DFT results

crystal  functional  shortest O–Rh bond length between adsorbate and surface [angstrom]  shortest C–Rh bond length between adsorbate and surface [angstrom]  d(O–C) in the adsorbate [angstrom]  largest C-H bond length inside the adsorbate [angstrom]  longest C-C bond length in the adsorbate [angstrom]
c-CCCHCH(O)CH/Rh(100)  rev-vdW-DF2  2.14  2.03  1.48  1.10  1.54